Calculations on an Sb atom replacing Si at the coincident-lattice interface between tetragonal MoSi2(110) and the N-terminated (000-1) face of wurtzite AlN (substitutional at the Si site under greatest compression, 0.71 nm² per solute, 4:9 supercell matching, rotation 0.1°, in-plane strain in AlN of -2.8% and -3.1%) with r2SCAN meta-GGA (remark: not checked against measurements; an idealized interface, with no sites tried inside the AlN) yield a segregation energy from a substitutional site in bulk MoSi2 (negative if bound) of 0.35 eV.
Calculations on the gas-phase protolysis MnCp2 + HCl → MnCpCl + CpH with ωB97M-V//ωB97X-D3(BJ) yield a Eckart tunneling factor at the highest transition state (100 °C) of 1, a Eckart tunneling factor at the highest transition state (200 °C) of 1, a Eckart tunneling factor at the highest transition state (300 °C) of 1 and a Eckart tunneling factor at the highest transition state (400 °C) of 1.
Calculations on the reaction H2* → 2 H* on Rh(211) precovered with 2.2 (EtCp) per nm² (1.78 nm² cell) with rev-vdW-DF2 (remark: this method missed its lab check on clean surfaces' barriers; the layer rearranges into a higher form than its reference, and a lower one may exist; the search may have missed a lower arrangement of the layer) yield a reverse activation barrier from the separately adsorbed products of 0.94 eV and an energy of the transition state relative to the gas-phase reactant of -0.05 eV.
Calculations on P on the Si site next to B on the Si site in zircon-type hafnium orthosilicate (charge +1, spin 1/2, about Cs symmetry, nucleus: Si with 4 O at 1.62 to 1.63 Å, 3.22 Å from the atom with the most spin) with HSE06 hybrid DFT (remark: the isotropic part lacks core polarization) yield an isotropic ²⁹Si hyperfine coupling a of 0.82 MHz and an axial ²⁹Si hyperfine coupling b (A∥ = a + 2b) of -0.36 MHz.